{"compound": "(001) Sc3Zr2Co2 surface", "space_group": "C2/m", "system": "7.4 Å film", "method": "BEEF-vdW", "density of electronic states g(E) within roughly 0.2 eV on either side of the Fermi level [states/eV per atom]": 1.355}
{"compound": "(110) MnRhTe surface", "space_group": "F-43m", "system": "6.4 Å film", "method": "HSEsol", "vacuum work function [eV]": 4.50}
{"compound": "Ga3N2As", "space_group": "P63mc", "system": "Mn substituting for Ga (next to 4 N), 1 in 24", "method": "N12", "remark": "doubtful: it includes the strain energy of another functional's geometry", "ΔE_sub [eV]": 0.73}
{"compound": "(110) Cd2SPo surface", "space_group": "I-42d", "system": "6.7 Å film", "method": "PBEsol", "specific surface energy [J m⁻²]": 0.31}